{"formula": "Sr3Cu2O5(110) slab", "sg": "Immm, #71", "case": "a half layer of O termination above Sr3Cu2O3", "xc": "r2SCAN meta-GGA", "filled surface states above valence top [eV]": 0.34, "empty surface states below conduction bottom [eV]": 0.19, "tensile surface stress averaged over directions [N/m]": 0.6}